First-principles data

Formula, Space group, Case, Method, Result
Br2 Cl1 Cs3, P-3m1, "(10-10) face, t_film = 4.3 Å", HSE06, calculated energy gap 4.35 eV
Ca3PtAl3Sn2, P-62m, "(10-10) surface, 6.3 Å film", PBEsol, WF 3.57 eV
ordered Sn0.25Si0.25Ge0.5, Pmc2_1, "(010) face, d_slab = 7.1 Å, hydrogen termination", PBEsol, electron affinity χ 3.78 eV
Hf2 Mg3 N6 Ti1, -, "thin (100)-oriented layer, approximately 13 Å thick, indexed in the unit cell of the ordered structure", PBEsol, unit cell dimension a 3.119 Å; b 6.210 Å; nearest-neighbor distance averaged over all atoms 2.115 Å; thickness between the outermost atoms 11.03 Å